Calculated properties

Q: What does HSE06 hybrid DFT give for Li on the Al site (Li(Al)) in YAG (yttrium aluminum garnet) (Wyckoff position 24d, coordinated by 4 O at an average distance of 1.77 Å)?
A: The Li–O nearest-neighbour bond length for charge +3 is 1.77 Å, the magnitude of the Li displacement from its lattice site for defect charge +3 is 1.46 Å, the Li–O nearest-neighbour bond length for charge +1 is 1.75 Å, the magnitude of the Li displacement from its lattice site for defect charge +1 is 0.74 Å, the Li–O nearest-neighbour bond length for charge -2 is 1.92 Å and the magnitude of the Li displacement from its lattice site for defect charge -2 is 0.01 Å.